First-principles data

P at the N position (PN) in Al7BN8 [No. 8] (an ordered alloy, on the 2a site with 1 B + 3 Al neighbours at a mean 1.83 Å) was studied in r2SCAN meta-GGA (remark: may be far off, from a poor partition), where its net atomic charge of P from Bader analysis, defect charge state +6 equals 2.03 e, its net atomic charge of P from Bader analysis, defect charge state +4 equals 0.48 e, its net atomic charge of P from Bader analysis, defect charge state +2 equals -1.02 e and its net atomic charge of P from Bader analysis, defect charge state 0 equals -2.08 e.